Calculated properties

Ag8Al [I4/mmm, No. 139] was studied in HSE03, where its calculated band gap equals 0.00 eV. Au3Mn2 [I4/mmm, No. 139] was studied in MVS (remark: not the ground state), where its calculated band gap equals 0.00 eV. Within HSE12s, Zr3PdAl3Ge2 [P-62m] is found to have a calculated band gap of 0.00 eV. Within HSE, Cd3HgSTe3 [P3m1] is found to have a calculated band gap of 0.37 eV. Within HSE, ZrNbAs2 [P-6m2, No. 187] is found to have a calculated band gap of 0.00 eV. Within HSE, In2Ga2BAs5 [I-4m2, No. 119] is found to have a calculated band gap of 0.56 eV. Y2ScInN4 [P4mm, No. 99] (biaxially strained by +2% in the (001) plane, cell otherwise fixed) was studied in HSE, where its calculated band gap equals 1.51 eV. Within rSCAN, Ag2CuSbS4 [I-4, No. 82] is found to have a calculated band gap of 0.18 eV. Pt5Ga [Cmmm] was studied in HSE12s, where its calculated band gap equals 0.00 eV. BaAgAl2Si [Imm2, No. 44] (fixed BaMgAl2Si cell) was studied in HSEsol+SOC, where its calculated band gap equals 0.00 eV. Within HSE, LaTaNbCu2 [I-4m2, No. 119] (fixed LaTaNbIr2 cell) is found to have a calculated band gap of 0.00 eV. NaGaGeSeS3 [P1] was studied in HSE, where its calculated band gap equals 3.64 eV.